## GdScO3 (space group Pnma)
r2SCAN meta-GGA results
directionally averaged hole effective mass (harmonic mean): 1.022 mₑ
largest atomic spin magnetic moment: 6.754 μB

## La<sub>4</sub>LuSc<sub>3</sub>O<sub>12</sub> (space group No. 2), [010]–[100] shear strain: +1.5%
DFT (PBEsol) results
remark: doubtful
directionally averaged hole effective mass (harmonic mean): 1.103 mₑ

## KInBrI (space group No. 160), pressure: 1.5 GPa
DFT (PBE) results
directionally averaged hole effective mass (harmonic mean): 0.998 mₑ

## GaY5N6 (space group Amm2)
r2SCAN meta-GGA results
directionally averaged hole effective mass (harmonic mean): 0.390 mₑ